Simulation summary

Task: estimate the ωB97M-V/SMD//B3LYP-D4 with no outer waters result for [Fe(NH3)(OH)(H2O)4]2+ (solvent: water) (octahedral sextet, five unpaired electrons).
Answer: Fe–N(NH₃) WBI 0.30, iron–hydroxo Wiberg bond order (WBO) 0.70, lowest Fe–H2O bond order (Wiberg) 0.15 and largest Wiberg index between iron and any aqua ligand 0.21